Calculated properties

When an Al_{La}-F_{O} pair in hexagonal lanthanum(III) oxide (space group P-3m1) (charge 0, spin 1/2, on the O site with 6 La at a mean 2.73 Å, about C1 symmetry, nucleus: La with 7 O at 2.41 to 2.97 Å, 3.76 Å from the atom with the most spin) is calculated with HSE06 hybrid DFT (remark: the cell is far too small for this state; the isotropic part lacks core polarization), the ¹³⁹La A-tensor principal component (smallest in magnitude) is 12.9 MHz, the lanthanum-139 principal hyperfine constant A_2 (second largest in magnitude) is 13.2 MHz and the principal ¹³⁹La hyperfine coupling of largest magnitude is 40.2 MHz. When an H atom (neighbours Ga at 1.72 Å (which has 4 O), In at 2.01 Å (4 O); nearest O at 2.48 and 2.56 Å) at an O vacancy with one H 4.4 Å away (charge +1; as H on metal; the missing O was bonded to 1 In and 2 Ga; the metals nearest to the vacant site are Ga at 2.1 Å, Ga at 2.5 Å, In at 2.7 Å, In at 3.1 Å and Ga at 3.2 Å) in amorphous ternary oxide containing indium and gallium in a mole ratio of 2 to 1 is calculated with HSE06 on r2SCAN geometries (remark: such values missed their lab check, which had only other elements; a learned potential made the glass), the NQCC C_Q for ²H is 0.061 MHz and the η (EFG) is 0.18. We ran LAK on r2SCAN geometries on an O atom (bonded to 2 In and 1 Zn; 3.05 Å from the defect) at an O vacancy (charge +2; the missing O was bonded to 2 In, 1 Ga and 1 Zn; nearest metals In at 2.1 Å, Zn at 2.3 Å, Ga at 2.5 Å, In at 2.7 Å and In at 3.4 Å) in amorphous mixed oxide of indium, gallium and zinc in the atomic proportions 4:2:3 (remark: such values missed their lab check; a learned potential made the glass) and found that its ¹⁷O quadrupole coupling constant (C_Q) is 5.03 MHz. When an O atom (bonded to 3 In and 2 Zn; to 2 In and 2 Zn without the defect; 3.18 Å from the defect) at an O vacancy holding one H (charge +1; as H on metal; the missing O was bonded to 3 In and 2 Zn; nearest metals Zn at 1.9 Å, In at 2.1 Å, In at 2.5 Å, In at 2.7 Å and Zn at 2.7 Å) in amorphous ternary oxide containing indium and zinc in a mole ratio of 1 to 2 is calculated with r2SCAN meta-GGA (remark: not checked against measurements; a learned potential made the glass; without the cell's charged background, about 0.2 eV higher per unit of positive charge; with the core hole its sign may differ), the initial-state contribution to the O 1s binding energy shift from the average over O atoms in the defect-free film is 0.37 eV and the initial-state chemical shift of the O 1s XPS binding energy from the same atom's defect-free value is 0.34 eV. When a F_{O}-F_{O} pair in polar orthorhombic hafnium dioxide (space group Pca2_1) (charge -1, spin 1/2, on the O site with 3 Hf at a mean 2.10 Å and the O site with 4 Hf at a mean 2.18 Å, about C1 symmetry, nucleus: F with 3 Hf at 2.19 to 2.35 Å, 1 F at 2.24 Å and 3 O at 2.40 to 2.47 Å, part of the defect, 5.13 Å from the atom with the most spin) is calculated with HSE06 hybrid DFT (remark: this charge is never the stable one; the electron may be partly the host's own; in a test radical the isotropic part was over 25% off the all-electron value), the isotropic ¹⁹F hyperfine coupling constant is -0.55 MHz and the anisotropic hf coupling A_aniso of ¹⁹F (A∥ = A_iso + 2A_aniso) is -0.75 MHz. We ran r2SCAN + one-dimensional multiphonon theory with HSE06 coupling on a V_{O}-H_{i} pair in quartz (silicon(IV) oxide) (space group P3_221) (net magnetization 1 μB (q = 0), 0 μB (q = -1), metastable geometry for q = 0) (remark: one charge is never the lowest (negative U); one vibration describes it poorly; the carrier moves to other atoms on the way, and a lower barrier may exist; other routes probably dominate; such values missed their lab check badly, and real capture can be far faster) and found that its direct non-radiative multiphonon capture cross-section for holes at room temperature, defect initially in charge state -1 is 4e-21 cm². We ran LAK with a full core hole on r2SCAN geometries on an O atom (neighbours Ga at 1.82 Å (which has 5 O), In at 2.07 Å (5 O), In at 2.08 Å (6 O)) in amorphous ternary oxide containing indium and gallium in a mole ratio of 1 to 5 (quenched structure 5, no defects, broadening of 1 eV, energy axis shifted so the ZnO peak matches experiment) (remark: such values missed their lab check; a learned potential made the glass) and found that its O K-edge absorption onset at a cross section of 0.25 Mb is 532.15 eV, its O K-edge absorption centroid position in the 528–548 eV window is 538.74 eV, its oxygen K-edge absorption peak energy (1st of 3 peaks) is 533.7 eV, its energy of the 2nd of 3 maxima in the oxygen K-edge X-ray absorption spectrum is 537.5 eV and its photon energy at the 3rd of 3 O K-edge absorption maxima is 539.7 eV. When polar orthorhombic (Pca21) HfO2 with Y on 6.25% of the cation sites and W on 3.12% of the cation sites (fully relaxed at zero stress, one Hf29Y2WO64 special quasirandom structure, uniform switching path that exchanges the polar and spacer layers) is calculated with GGA-PBEsol (remark: the same calculation in r2SCAN+rVV10 missed its lab check; another path to the same state is lower; real films switch at far lower fields), the intrinsic E_c from the steepest slope of the path (forward) is 13.2 MV/cm and the intrinsic coercive field from the maximum slope of the switching path, backward is 14.4 MV/cm. When a Ga atom (neighbours O at 1.86, 1.96, 2.01 and 2.03 Å; H at 1.57 Å; nearest metal Ga at 2.90 Å; 1.57 Å from the defect) at an O vacancy with one H 2.6 Å away (charge -1; as H on metal; the missing O was bonded to 1 In and 2 Ga; the metals nearest to the vacant site are Ga at 1.4 Å, In at 1.9 Å, Ga at 2.1 Å, Zn at 3.1 Å and Ga at 3.4 Å) in amorphous mixed oxide of indium, gallium and zinc in the atomic proportions 1:4:1 is calculated with r2SCAN meta-GGA (remark: such values missed their lab check; a learned potential made the glass; metals trap two of the electrons, and in HSE06 such forms are almost never as stable as charge +1), the gallium-71 quadrupolar coupling C_Q is -26.7 MHz and the η (EFG) is 0.72. We ran r2SCAN with HSE06 band edges on Rh_{Zn} in MgZn3Se4 (space group P-43m) (atomically ordered alloy) (remark: such peaks were too low in GaN) and found that its PL band maximum ħω_max for radiative capture of a CBM electron in charge state +1 is 1.70 eV. We ran r2SCAN meta-GGA on fluorine trapped by the titanium vacancy in TiTaN2 (space group I4_1/amd) (F next to 6 N, 2 Ta and 1 Ti) (remark: the real crystal is probably full of vacancies, unlike this ideal one) and found that its F Bader charge is -0.73 e and its fluorine atomic volume V from Bader partitioning is 8.6 Å^3. We ran PBEsol on HSE06 geometries on Sr on Hf's site next to a vacancy of O in HfZrO4 (space group Pc) (polar orthorhombic phase, Hf and Zr in alternate (001) planes, charge +1, spin 1/2, on the O site with 2 Hf and 1 Zr at a mean 2.11 Å, about C1 symmetry, nucleus: Sr with 7 O at 2.30 to 2.72 Å, part of the defect, 2.65 Å from the atom with the most spin) (remark: this charge is never the stable one; the isotropic part lacks core polarization) and found that its strontium-87 Fermi-contact hyperfine coupling is -0.83 MHz and its ⁸⁷Sr anisotropic hyperfine coupling b (A∥ = a + 2b) is -1.57 MHz. When a S_{As}-H_{i} pair in gallium monoarsenide (net magnetization 0 μB (q = +2), 1 μB (q = +1), metastable geometry for q = +1) is calculated with HISS (remark: one charge is never the lowest (negative U); the pair isn't bound at some charges; such values missed their lab check), the vertical PL energy, conduction band electron captured by the defect at q = +2 is 0.23 eV, the E_opt (vertical), electron photoionization to the conduction band from charge +1 is 1.11 eV, the vertical luminescence energy for valence-band hole capture, initial defect charge +1 is 0.61 eV and the optical ionization energy (vertical) for hole detrapping from charge +2 is 1.49 eV. We ran G0W0@ωB97X-D3(BJ)//ωB97X-D3(BJ) on gaseous Pd(acac)2 (name: bis(acetylacetonato)palladium) (remark: not checked against measurements) and found that its IE of occupied level 1, numbered from the top with degenerate levels merged is 8.1 eV, its IE of occupied level 2, numbered from the top with degenerate levels merged is 8.8 eV, its IE of occupied level 3, numbered from the top with degenerate levels merged is 8.8 eV, its IE of occupied level 4, numbered from the top with degenerate levels merged is 9.2 eV, its IE of occupied level 5, numbered from the top with degenerate levels merged is 9.7 eV and its IE of occupied level 6, numbered from the top with degenerate levels merged is 9.8 eV. We ran r2SCAN+rVV10 on a 2-atom Mg nanocluster on a single-layer 1T-SnS2 nanosheet (most stable structure found, including reactions with the surface) (remark: this method missed its lab check; it reacts with the surface, and a lower structure may well be missing) and found that its energy gain per atom on clustering of isolated adatoms (positive if clustering is favorable) is 0.19 eV, its formation energy per metal atom (reference: bulk metal) is -0.73 eV and its binding energy per atom relative to free atoms (positive = bound) is 2.55 eV. When a germanium dangling bond back-bonded to three germanium atoms near the interface of HfO2 with Ge(001) (0.7 Å into the Ge from interface 2, the lower (001) face of Ge against HfO2, total charge -1, reaction: Ge-H + H in a bond of the channel → bare Ge + H2) is calculated with HISS + transition-state theory with a kT/h prefactor (remark: one path at one site in one model; the bonds that change differ from those named; not checked against measurements), the log10 of the forward rate constant (s⁻¹) from the ZPE-corrected barrier at 125 °C is 1.5, the log10 of the forward rate constant (s⁻¹) from the ZPE-corrected barrier at 400 °C is 6.4, the log10(k_rev/s⁻¹) with zero-point energy correction at 125 °C is -8.4 and the log10(k_rev/s⁻¹) with zero-point energy correction at 400 °C is 0.6. When a Zn atom (bonded to 5 O at 1.92 to 2.50 Å) in amorphous ternary oxide containing gallium and zinc in a mole ratio of 1 to 5 (defect-free quenched configuration #7) is calculated with r2SCAN meta-GGA (remark: such values missed their lab check; a learned potential made the glass), the ⁶⁷Zn C_Q is 21.7 MHz and the η (EFG) is 0.68. When Sb solute in zirconium(IV) carbide (space group Fm-3m) (chemical-potential range limited by precipitation of the pure elements or by vacancies forming spontaneously, without other compounds as competing phases) is calculated with PBEsol on r2SCAN geometries (remark: not checked against measurements), the equilibrium E_a for interstitial diffusion from the ground-state site, Zr-rich is 8.73 eV and the equilibrium E_a for interstitial diffusion from the ground-state site, C-rich is 8.15 eV. We ran binary-encounter-Bethe (BEB) theory on G0W0 levels//ωB97X-D3(BJ) on gaseous Se(iPr)Cl (name: chloro(isopropyl)selenium) (remark: not checked against measurements) and found that its Maxwellian electron-impact ionization rate coefficient at T_e = 2 eV is 5.6e-16 m³/s, its Maxwellian electron-impact ionization rate coefficient at T_e = 3 eV is 4.1e-15 m³/s, its Maxwellian electron-impact ionization rate coefficient at T_e = 5 eV is 2.5e-14 m³/s and its Maxwellian electron-impact ionization rate coefficient at T_e = 10 eV is 1.2e-13 m³/s. We ran PBE0-D3(BJ)//ωB97X-D3(BJ) on gaseous NbCl4(OtBu) (name: (tert-butoxo)tetrachloroniobium) (remark: not checked against measurements) and found that its vertical ionization energy is 9.98 eV, its EA (vertical) is 2.30 eV, its electron affinity (adiabatic) is 2.66 eV and its E(neutral) − E(anion) at the anion's equilibrium geometry is 2.92 eV. We ran LAK on r2SCAN geometries on an O atom (bonded to 1 Ga and 2 Zn; 3.69 Å from the defect) at an O vacancy (charge +2; the missing O was bonded to 1 Ga and 2 Zn; nearest metals Zn at 1.7 Å, Ga at 2.6 Å, Zn at 3.1 Å, Zn at 3.2 Å and Ga at 3.3 Å) in amorphous ternary oxide containing gallium and zinc in a mole ratio of 1 to 2 (remark: such values missed their lab check; a learned potential made the glass) and found that its ¹⁷O quadrupole coupling constant (C_Q) is 4.41 MHz. When an O atom (bonded to N) of intact adsorbed N2O on pristine anatase TiO2(101) (θ = 0.86 nm⁻²) is calculated with r2SCAN ΔSCF on r2SCAN+rVV10 geometries, the O 1s BE shift from the substrate line (initial-state part only) is 2.94 eV. We ran ωB97X-D3(BJ) on the oxidative addition reaction Mo(CH2CHCHCH2)2 + NH3 → MoH(CH2CHCHCH2)2(NH2) in the gas phase and found that its entropy of activation at 298 K and 1 bar (singlet pathway, from separated reactants) is -181.1 J/(mol K) and its ZPE correction to the singlet barrier height measured from the isolated reactants is 7.3 kJ/mol. We ran r2SCAN meta-GGA on a N_{O}-S_{O} pair in zinc monoxide (charge +2, C1 symmetry, local vibrational mode: the 2nd highest of 4, shared by the defect's S and N, in a phonon gap) (remark: its lab check passed, but had no case like this) and found that its ν_harm(¹⁵N) − ν_harm(¹⁴N) for isotopic substitution of the defect N is -5.0 cm⁻¹ and its Δω_harm (³²S → ³⁴S, defect S atom) is -1.4 cm⁻¹.